- Fe₂S₃ (iron sesquisulfide) (space group R3̄c, rhombohedral): HSE06 (remark: doubtful) calculated band gap 0.66 eV
- AuCu₂Zn, thin (100)-oriented layer, approximately 8 Å thick, with Ag on the outermost Au sites: HSE06 calculated band gap 0.00 eV
- Fe₃Si₄ (space group C2/m, monoclinic), (010) face, thickness t = 7.2 Å: HSE06 calculated band gap 0.00 eV
- Pb5SnS6 (space group C2/m): HSE06 calculated band gap 0.61 eV
- Ba₂CoN₂ (space group C2/m, monoclinic), (010) face, thickness t = 8.4 Å: r2SCAN (remark: doubtful: the cell isn't fully relaxed) calculated band gap 0.00 eV
- CaFeO2Cl (space group C2/m): PBEsol+DMFT (remark: not the ground state) calculated band gap 4.03 eV
- InAl₃P₄ (space group Cm, monoclinic), (010) face, thickness t = 9.8 Å: r²SCAN+D4 calculated band gap 2.07 eV
- WCl₄ (tungsten tetrachloride) (space group C2/m, monoclinic): r²SCAN+D3(BJ) calculated band gap 0.39 eV